Computed values

amorphous SiO2 with an amorphous Al2O3 overlayer, Al atom (bonded to 5 O at 1.81 to 2.01 Å; 4.0 Å from the defect's centre; at the interface) at an O vacancy with added 2 H (charge +4; 1.4 Å into the amorphous Al2O3 from the interface) in a stack by PBEsol ΔSCF on HSE06 geometries (remark: atoms' shifts narrowly missed their lab check; one small model of the interface; includes a wider rearrangement of the stack; an unsure alignment; the passivant doesn't stay bonded at the defect; the frozen core made Al's shifts 12% off in test molecules) → Al 2p binding energy shift relative to the average inside the defect-free amorphous Al2O3 2.97 eV, Al 2p ΔBE (initial-state part, ref. mean BE inside a-Al2O3 without the defect) 2.92 eV, final-state term in ΔEB(Al 2p), taking the interior mean of the defect-free amorphous Al2O3 as zero 0.05 eV